r2SCAN+rVV10 run on LaAlO3 (01-12) [R-3c] grown on Cu (100) [Fm-3m] (remark: this method missed its lab check) finished: static εzz of the film (z along the normal) = 26.1
r2SCAN+rVV10 run on HfZrO4 (001) [P-1] grown on WSi2 (001) [I4/mmm] (remark: this method missed its lab check) finished: static εzz of the film (z along the normal) = 15.4
r2SCAN+rVV10 run on P4/nmm LaOBr(001) on Pm-3m FeCo(110) (remark: this method missed its lab check) finished: static εzz of the film (z along the normal) = 11.1
r2SCAN+rVV10 run on Ga2O3 (0001) [R-3c] grown on graphene (remark: this method missed its lab check) finished: static εzz of the film (z along the normal) = 17.8
r2SCAN+rVV10 run on AlF3 (01-12) [R-3c] grown on NbN (100) [Fm-3m] (remark: this method missed its lab check) finished: static εzz of the film (z along the normal) = 4.87
r2SCAN+rVV10 run on Ca(OH)2 (0001) [P-3m1] grown on IrO2 (100) [P42/mnm] (remark: this method missed its lab check) finished: static εzz of the film (z along the normal) = 4.34
r2SCAN+rVV10 run on HfSiO4 (110) [I41/amd] grown on TiC (100) [Fm-3m] (remark: this method missed its lab check) finished: static εzz of the film (z along the normal) = 11.4
r2SCAN+rVV10 run on LaOBr (001) [P4/nmm] grown on Ag (100) [Fm-3m] (remark: this method missed its lab check) finished: static εzz of the film (z along the normal) = 11.1
r2SCAN+rVV10 run on YScO3 (001) [Pnma] grown on Co (10-11) [P63/mmc], which rearranged (remark: this method missed its lab check) finished: static εzz of the film (z along the normal) = 24.1
r2SCAN+rVV10 run on R-3c AlF3(01-12) on Fm-3m TiC(100) (remark: this method missed its lab check) finished: static εzz of the film (z along the normal) = 4.86
r2SCAN+rVV10 run on ZnGa2O4 (100) [Fd-3m] grown on Mo2N (001) [I41/amd] (remark: this method missed its lab check) finished: static εzz of the film (z along the normal) = 10.4
r2SCAN+rVV10 run on Si2N2O (110) [Cmc21] grown on WSi2 (001) [I4/mmm] (remark: this method missed its lab check) finished: static εzz of the film (z along the normal) = 5.93